First-principles data

Ga_Ti in a-Ti<sub>47</sub>N<sub>33</sub>O<sub>20</sub>, arithmetic mean over sites
functional: r²SCAN
remark: a learned potential made the glass
Bader charge of Ga: 1.17 e
volume of the Bader basin of Ga: 10.3 Å^3
Ga magnetic moment: 0 μB
shortest interatomic distance from Ga: 1.96 angstrom

ferroelectric orthorhombic hafnium dioxide, nearest-neighbor V<sub>O</sub>–H<sub>i</sub> pair, charge -3, at a 3-fold site of O, C1 symmetry, local vibrational mode: the 3rd highest of 3
functional: PBEsol at r2SCAN's lattice
remark: the structure may be metastable in r2SCAN
harm. freq.: 802 cm⁻¹